[rev-vdW-DF2] bare GaN(10-10), ordered monolayer of the thiol C6H5F9S (R-SH → RS* + H*, R = 1H,1H,2H,2H-perfluorohexyl, H* on a surface anion) (remark: not checked against measurements; a small difference, which magnifies errors): reaction energy per added molecule (on going from 2.03 to 2.43 per nm², negative if favourable) = -2.8 eV, reaction energy per added molecule (on going from 2.43 to 3.04 per nm², negative if favourable) = -3.2 eV
[optB88-vdW on rev-vdW-DF2 geometries] rutile TiO2, clean (110) surface, ordered monolayer of the carboxylic acid C8H8O2 (R-COOH → RCOO* + H*, R = benzyl, H* on a surface anion) (remark: not checked against measurements; sensitive to the slab's thickness; a small difference, which magnifies errors): reaction energy per added molecule (on going from 2.61 to 3.49 per nm², negative if favourable) = -1.8 eV
[rev-vdW-DF2] rutile SnO2, clean (110) surface, ordered monolayer of the carboxylic acid C12H25NO2 (R-COOH → RCOO* + H*, R = 11-aminoundecyl, H* on a surface anion) (remark: not checked against measurements; sensitive to the slab's thickness; a small difference, which magnifies errors; at one density or more, not every molecule is bonded to the surface; at one density or more, protons moved, so the layer isn't quite the equation's product): reaction energy per added molecule (on going from 3.11 to 4.66 per nm², negative if favourable) = -1.9 eV
[r²SCAN+rVV10 on rev-vdW-DF2 geometries] bare Al(111), ordered monolayer of the phosphonic acid C11H26NO3P (R-PO(OH)2 → RPO3H* + ½ H2, R = 11-aminoundecyl) (remark: not checked against measurements; a thicker slab binds a little more weakly; a small difference, which magnifies errors): reaction energy per added molecule (on going from 3.63 to 4.15 per nm², negative if favourable) = -3.5 eV, reaction energy per added molecule (on going from 4.15 to 4.84 per nm², negative if favourable) = -3.5 eV